DFT results

ferroelectric orthorhombic HfO2, Zr substitutional on Hf adjacent to a Ta substitutional on Hf, charge -1, spin 1, about C1 symmetry, nucleus: O with 2 Hf at 2.03 to 2.10 Å and 1 Zr at 2.16 Å, 3.56 Å from the atom with the most spin | HSE06 (remark: the electron may be partly the host's own) | ¹⁷O Fermi contact term: -5.59 MHz | uniaxial hyperfine constant b of the oxygen-17 nucleus (A∥ = a + 2b): -1.23 MHz | ¹⁷O quadrupole coupling constant: 1.66 MHz | electric field gradient asymmetry parameter: 0.56 | Voronoi spin population of the atom: 0.029 electrons | s contribution to the site's PAW-sphere spin magnetisation: 0.001 electrons
α-Al2O3 in R-3c, No. 167, O self-interstitial adjacent to a La substitutional on Al, charge +1, spin 1/2, about C1 symmetry, nucleus: O with 4 Al at 1.86 to 2.02 Å, 2.34 Å from the atom with the most spin | HSE06 | ¹⁷O Fermi contact term: -20.9 MHz | uniaxial hyperfine constant b of the oxygen-17 nucleus (A∥ = a + 2b): -15.8 MHz | ¹⁷O quadrupole coupling constant: 1.92 MHz | electric field gradient asymmetry parameter: 0.40 | Voronoi spin population of the atom: 0.089 electrons | s contribution to the site's PAW-sphere spin magnetisation: 0.003 electrons
HfZrO4 in Pc, La on Hf's site next to W on Hf's site, polar orthorhombic phase, Hf and Zr in alternate (001) planes, charge -2, spin 3/2, about C1 symmetry, nucleus: O with 1 W at 2.08 Å, 2 Zr at 2.10 to 2.14 Å and 1 La at 2.29 Å, 2.08 Å from the atom with the most spin | DD-PBE0 on HSE06 geometries | ¹⁷O Fermi contact term: 1.06 MHz | uniaxial hyperfine constant b of the oxygen-17 nucleus (A∥ = a + 2b): 1.54 MHz | ¹⁷O quadrupole coupling constant: 2.41 MHz | Voronoi spin population of the atom: 0.089 electrons
monoclinic ZrO2 in P2_1/c, No. 14, Sc substitutional on Zr adjacent to a Ga substitutional on Zr, charge -1, spin 1/2, about C1 symmetry, nucleus: O with 1 Ga at 2.11 Å, 1 Zr at 2.28 Å and 1 Sc at 2.29 Å, with the most spin | HSE06 (remark: this charge is never the stable one) | ¹⁷O Fermi contact term: -47.9 MHz | uniaxial hyperfine constant b of the oxygen-17 nucleus (A∥ = a + 2b): -131 MHz | ¹⁷O quadrupole coupling constant: -14.9 MHz | electric field gradient asymmetry parameter: 0.29 | Voronoi spin population of the atom: 0.909 electrons | s contribution to the site's PAW-sphere spin magnetisation: 0.013 electrons
α-quartz SiO2 in P3_221, No. 154, Li interstitial adjacent to a Zr substitutional on Si, charge 0, spin 1/2, about C2 symmetry, nucleus: O with 1 Si at 1.59 Å and 1 Zr at 1.95 Å, 1.95 Å from the atom with the most spin, mean of 2 alike | DD-PBE0 on HSE06 geometries | ¹⁷O Fermi contact term: 6.10 MHz | uniaxial hyperfine constant b of the oxygen-17 nucleus (A∥ = a + 2b): -1.40 MHz | ¹⁷O quadrupole coupling constant: -2.57 MHz | Voronoi spin population of the atom: 0.029 electrons
tetragonal SrTiO3, Ir substitutional on Ti, charge +2, spin 3/2, about C1 symmetry, nucleus: O with 2 Ti at 1.91 to 2.01 Å and 2 Sr at 2.70 to 2.72 Å, 4.31 Å from the atom with the most spin, mean of 6 alike | PBEsol on HSE06 geometries (remark: some of the distortion may be the host's own) | ¹⁷O Fermi contact term: -0.29 MHz | uniaxial hyperfine constant b of the oxygen-17 nucleus (A∥ = a + 2b): -0.68 MHz | ¹⁷O quadrupole coupling constant: -0.52 MHz | Voronoi spin population of the atom: 0.012 electrons
beta-Ga2O3 in C2/m, No. 12, Si substitutional on Ga adjacent to a C substitutional on O, charge 0, spin 1/2, on the Ga site with 4 O at a mean 1.84 Å and the O site with 3 Ga at a mean 1.87 Å, about C1 symmetry, nucleus: O with 1 Si at 1.68 Å and 2 Ga at 2.05 to 2.15 Å, 2.81 Å from the atom with the most spin | r2SCAN on HSE06 geometries (remark: in a test radical the isotropic part was over 25% off the all-electron value) | ¹⁷O Fermi contact term: -8.25 MHz | uniaxial hyperfine constant b of the oxygen-17 nucleus (A∥ = a + 2b): -2.70 MHz
alpha-quartz GeO2 in P3121, Y on Ge's site, charge +1, spin 1, about C1 symmetry, nucleus: O with 2 Ge at 1.75 to 1.76 Å, 5.36 Å from the atom with the most spin | DD-PBE0 on HSE06 geometries (remark: a lower, rearranged state exists; the ground state is unsure) | ¹⁷O Fermi contact term: -7.39 MHz | uniaxial hyperfine constant b of the oxygen-17 nucleus (A∥ = a + 2b): -1.94 MHz | ¹⁷O quadrupole coupling constant: -7.38 MHz | Voronoi spin population of the atom: 0.020 electrons